Simulation summary

| compound | symmetry | method | remark | result | measured |
|---|---|---|---|---|---|
| MnNi2P2 | Fmmm | r2SCAN+rVV10 | - | density 6.17 g/cm^3; energy of cohesion 4.54 eV per atom; electronic DOS g(EF) 0.339 per eV per atom | - |
| In2ZrI6 | I4/m | optB86b-vdW | - | magnetization M 0.00 μB/atom | - |
| LiOs2O6 | P42/mnm | DFT (r2SCAN) | - | calculated bandgap 0.00 eV | - |
| Mg3Ni3MnO8 | R-3m | r2SCAN+U | - | calculated minimum direct band gap 2.77 eV | - |
| BiSeI | P3m1 | HSE06+D3 | - | calculated bandgap 1.93 eV | BiSeI (Pnma): optical gap 1.32 eV (light polarised E perpendicular to c) |
| YGaTe2 | R-3m | r2SCAN+D4 | - | average volume per atom 30.8 Å^3/atom | - |
| Li3SmMg4 | I-42d | DFT (r2SCAN) | - | density 2.41 g/cm^3; formation energy ΔEcp relative to the most competing phases 63 meV/atom; electronic DOS g(EF) 0.70 per eV per atom | - |
| potassium peroxochromate | I-42m | DFT (r2SCAN) | - | calculated bandgap 2.49 eV | - |
| Tl4GaCl5 | I4 | DFT (PBE) | - | density 5.21 g/cm^3; formation energy ΔEcp relative to the most competing phases 29 meV/atom; energy of cohesion 2.76 eV per atom | - |
| orthorhombic NdNiO3 | - | r2SCAN+U | 4f moments left out | magnetization M 0.20 μB/atom | - |
| La2AgO4 | I4/mmm | DFT (r2SCAN) | - | magnetization M 0.00 μB/atom | - |
| ScNi3B | Pm-3m | DFT (PBE) | - | ΔHf -0.43 eV per atom | - |
| LiBiFe2O6 | Fdd2 | r2SCAN+U | - | max. atomic moment 3.97 μB; μ0M 0.00 T; min(E_non-FM) − EFM -27 meV per magnetic atom | - |
| LaAgAu | Pnma | PBEsol, quasi-harmonic to first order | - | PBEsol coefficient of linear thermal expansion (CLTE) at 300 K, averaged over the three axes 14.3 ppm/K; linear thermal expansivity α averaged from 300 K to 1000 K using the PBEsol functional 14.6 ppm/K; PBEsol Grüneisen parameter γ at 300 K 1.99; PBEsol thermal pressure coefficient at 300 K 3.55 MPa/K | - |
| Cs4Tl3Ni2F11 | I4/mmm | r2SCAN+U | - | magnetization M 0.00 μB/atom | - |
| FeAuF4 | C2/m | PBE+U | - | average volume per atom 18.2 Å^3/atom | - |
| CsAuI2 | I4/mcm | DFT (PBE) | - | ΔHf -0.86 eV per atom | - |
| WMn2B2 | P4/m | DFT (r2SCAN) | - | density 10.62 g/cm^3; formation energy ΔEcp relative to the most competing phases 39 meV/atom; energy of cohesion 5.72 eV per atom; electronic DOS g(EF) 0.30 per eV per atom | - |
| PtRuF6 | R-3 | r2SCAN+rVV10 | - | max. atomic moment 1.13 μB; μ0M 0.00 T; min(E_non-FM) − EFM -86 meV per magnetic atom | - |
| Sr2CaF6 | P-3m1 | DFT (r2SCAN) | - | calculated minimum direct band gap 7.69 eV | - |
| Sb6O13 | C2 | r2SCAN+D3 | - | magnetization M 0.00 μB/atom | - |
| NiIr5Si4 | P3m1 | DFT (r2SCAN) | - | ΔHf -0.36 eV per atom | - |
| Ti3SiC4 | Immm | DFT (r2SCAN) | - | magnetization M 0.00 μB/atom | - |
| Bi2Se2S | Pnma | hybrid DFT (HSE06) | - | calculated bandgap 1.71 eV | - |